{"compound": "Rb2NaAsF6", "space_group": "Fm-3m, #225", "method": "r2SCAN meta-GGA", "minimum As–F interatomic distance [angstrom]": 2.06, "minimum Na–F interatomic distance [angstrom]": 2.26, "minimum Rb–F interatomic distance [angstrom]": 3.05}
{"compound": "RhPdPt", "space_group": "P3m1, #156", "method": "r2SCAN meta-GGA", "minimum Rh–Pd interatomic distance [angstrom]": 2.72, "minimum Rh–Pt interatomic distance [angstrom]": 2.74}
{"compound": "Cs2O2", "space_group": "Immm", "method": "r2SCAN+rVV10", "distance between nearest oxygen atoms [angstrom]": 1.49, "minimum Cs–O interatomic distance [angstrom]": 2.92}
{"compound": "LiHgCl3", "space_group": "Cmc21", "method": "r2SCAN+rVV10", "minimum Li–Cl interatomic distance [angstrom]": 2.33, "minimum Hg–Cl interatomic distance [angstrom]": 2.46}
{"compound": "ZnGe2Br6", "space_group": "C2/c, #15", "method": "r2SCAN+rVV10", "minimum Zn–Br interatomic distance [angstrom]": 2.41, "minimum Ge–Br interatomic distance [angstrom]": 2.51}
{"compound": "HfZr3N", "space_group": "Pm-3m, #221", "method": "r2SCAN meta-GGA", "minimum Zr–N interatomic distance [angstrom]": 2.27, "minimum Hf–Zr interatomic distance [angstrom]": 3.22}
{"compound": "Mg4PdIn3", "space_group": "P4/mmm, #123", "method": "r2SCAN meta-GGA", "minimum Mg–Pd interatomic distance [angstrom]": 2.74, "minimum Mg–In interatomic distance [angstrom]": 3.14}
{"compound": "K2AgCuF6", "space_group": "Fm-3m, #225", "method": "r2SCAN meta-GGA", "minimum Cu–F interatomic distance [angstrom]": 1.92, "minimum Ag–F interatomic distance [angstrom]": 2.26, "minimum K–F interatomic distance [angstrom]": 2.96}